{"compound": "Ti4CN3", "space_group": "Pm-3m", "system": "element: Ti", "method": "r2SCAN, harmonic", "root-mean-square displacement of Ti along one axis at 298 K by r2SCAN [Å]": 0.056}